At the r2SCAN+rVV10 level, vacancy-compensated Eu-doped Pca2₁ ZrO2, Eu on 6.25% of cation sites and vacancies on 1.56% of O sites (at zero stress, one Zr30Eu2O63 SQS realization, spatially uniform switching, roles of polar and spacer layers exchanged) shows an average relative displacement of anions and cations on polarization reversal of 0.521 Å and an effective anion charge averaged over the switching path of -1.99 e.
At the RPBE level, Pt(111)-supported Sn5 cluster (lowest-lying isomer found, unreacted with the support) (remark: the same calculation in r2SCAN+rVV10 missed its lab check) shows an energy gain per atom on clustering of isolated adatoms (positive if clustering is favorable) of -0.31 eV, a ΔE for detaching one adatom to infinite separation on the surface of -0.49 eV, a cohesive energy per atom of the adsorbed cluster, including its bonding to the surface, vs. free atoms (positive = bound) of 4.21 eV and an energy to split into supported clusters of 3 and 2 atoms of -0.72 eV.
According to r2SCAN-D4//ωB97X-D3(BJ), the protonolysis reaction Pt(NH2)F5(g) + NH3(g) → Pt(NH2)2F4(g) + HF(g) (remark: the same calculation in ωB97M-V missed its lab check on activation energies; strong spin-orbit coupling is left out) has an enthalpy barrier at 298 K with respect to the free reactants on the triplet potential energy surface of 35.1 kJ/mol.
At the rev-vdW-DF2 level, the reaction TiF4* + Al* → TiF3* + AlF* on Al-terminated γ-TiAl(110) precovered with 17.5 Al per nm² (1.37 nm² cell) (remark: this method missed its lab check on clean surfaces' barriers; the barrier may be too low, as DFT didn't follow the whole path) shows an E_act vs. separately adsorbed reactants of 0.86 eV.
According to rev-vdW-DF2, an ordered monolayer of the alkyne C20H38 (Ge-H* + R-C≡CH → Ge-CH=CHR*, R = octadecyl) on (111) face of Ge with one Ge–H bond per top-layer atom (4.81 molecules/nm², 2 per cell) (remark: this kind of calculation missed its lab check; such tilts were far too large) has a mean chain tilt from the substrate normal of 34.5 °.
According to binary-encounter-Bethe (BEB) theory on G0W0 levels//ωB97X-D3(BJ), gaseous GeCl2Br (name: bromodichlorogermyl radical) (remark: not checked against measurements) has a Maxwellian electron-impact ionization rate coefficient at Te = 2 eV of 3.4e-16 m³/s, a Maxwellian electron-impact ionization rate coefficient at Te = 3 eV of 3.1e-15 m³/s, a Maxwellian electron-impact ionization rate coefficient at Te = 5 eV of 2.1e-14 m³/s and a Maxwellian electron-impact ionization rate coefficient at Te = 10 eV of 1.1e-13 m³/s.
At the DFT (r2SCAN) level, an O atom (bonded to 3 In and 1 Ga; 2.76 Å from the defect) at an O vacancy holding one H (charge +1; as H on metal; the missing O was bonded to 3 In; nearest metals In at 2.0 Å, In at 2.1 Å, In at 2.3 Å, Zn at 2.8 Å and Ga at 3.3 Å) in amorphous phase of In-Ga-Zn-O with 3:1:1 cation stoichiometry (remark: such values missed their lab check; a learned potential made the glass; includes a lasting rearrangement of the glass) shows an electric quadrupole coupling constant C_Q of the O-17 nucleus of 2.94 MHz and a η (EFG) of 0.66.
At the r2SCAN+rVV10//rev-vdW-DF2 level, CN(ads) → C(ads) + N(ads) on NiSi(111) with Ni/Si termination (remark: the same calculation in rev-vdW-DF2 missed its lab check) shows an intrinsic activation energy of the surface step, from the adsorbed reactant of 1.59 eV.
At the PBEsol ΔSCF on r2SCAN geometries level, an added O atom (bonded to 3 Hf at 2.07 to 2.11 Å; 3.8 Å into the monoclinic HfO2(010) from the electrode's outer plane) at interstitial O (3.8 Å into the monoclinic HfO2(010) from the electrode's outer plane) in a stack of Mo(110)/m-HfO2(010)/Mo(110) MIM structure with 5.6 added oxygen atoms per nm² (remark: atoms' shifts narrowly missed their lab check; one small model of the interface; includes a wider rearrangement of the stack; atoms move off their sites; the oxide's binding energies are probably too high) shows an O 1s CEBE (zero at EF, scale calibrated to one measured line) of 530.91 eV.
At the optB86b-vdW on r2SCAN geometries level, bismuth impurity atoms dissolved in ditungsten carbide (W2C) (space group P-31m) (element-rich limits at μi = μi(pure element) or where a vacancy formation energy reaches zero, other compounds neglected) (remark: the same calculation in r2SCAN missed its lab check; this route is in doubt) shows an equilibrium activation energy Q for diffusion via W vacancies in the W-rich limit, measured from its lowest-energy site of 3.64 eV and an equilibrium Ea for W-vacancy-assisted diffusion from the ground-state site, C-rich of 3.56 eV.
At the HISS level, the F dopant at the O site of amorphous In-Ga-O with cation ratio In:Ga = 1:5 (remark: a learned potential made the glass; not checked against measurements) shows a SD over sites of the energy of incorporation from ½F2 into an existing oxygen vacancy (charge +2 before, +1 after, Fermi level at the conduction band edge) of 0.81 eV.
At the DD-PBE0 on HSE06 geometries level, interstitial hydrogen next to a silicon-for-gallium substitution in gallium phosphide (GaP) (charge +1, spin 1/2, about C3v symmetry, nucleus: P with 1 H at 1.62 Å and 3 Ga at 2.34 Å, with the most spin) (remark: this charge is never the stable one; the isotropic part lacks core polarization) shows an A_iso(³¹P) of 271 MHz and a dipolar ³¹P hyperfine coupling T (A∥ = A_iso + 2T) of 153 MHz.
At the PBEsol ΔSCF on r2SCAN+rVV10 geometries level, a surface Cu atom (bonded to 8 Cu, and to 2 C of the adsorbate; 0.2 Å above the adsorbate-free surface's top heavy atom) beside intact adsorbed C2H4 on bare Cu(100) (coverage 0.99 per nm²) shows a binding energy of the Cu 2p3/2 photoemission line (zero at the Fermi level, calibrated using one measured line) of 932.88 eV and a ΔEB(Cu 2p3/2) relative to the substrate line of 0.07 eV.
At the r2SCAN on r2SCAN+rVV10 geometries level, a surface O atom (bonded to H and Si, and to Al of the adsorbate; 0.5 Å below the adsorbate-free surface's top heavy atom) beside the adsorbed product of the step O-H* + O-AlBr2* → (O)2AlBr* + HBr (earlier: AlBr3 monomer binds at O-H and loses Br as HBr) on amorphous SiO2 with 4.1 OH per nm² (coverage 0.69 per nm²) (remark: one small patch, and a learned potential made the glass; the surface is metastable, as it has a lower form; the product may have lower forms) shows a net Bader charge of the oxygen atom in the ground state of -1.51 e and a Bader charge of O with the core hole (hole charge included) of -0.93 e.
According to HSE06 on r2SCAN geometries, an O atom (bonded to 3 Ga at 1.84 to 1.91 Å) (the highest in coupling of 3 such) in amorphous phase of In-Ga-Zn-O with 1:4:1 cation stoichiometry (quenched, defect-free, sample ID 4) (remark: such values missed their lab check; a learned potential made the glass) has an electric quadrupole coupling constant C_Q of the O-17 nucleus of 6.66 MHz.
According to RPBE on rescaled PBEsol geometries, an isolated [100] wire in vacuum, 1 nm in diameter, of nickel (Ni) (space group Fm-3m) (26-atom repeat unit) (remark: this method missed its lab check on elements' work functions) has a WF of 4.31 eV.